With r²SCAN+rVV10, we obtain for Rh5As2 in Cmcm a mean atomic volume of 15.1 Å3/atom.

Calculations on LiAgAl<sub>2</sub>Te<sub>4</sub> in Pc with r²SCAN+rVV10 yield a magnetic moment of 0.00 μB/atom.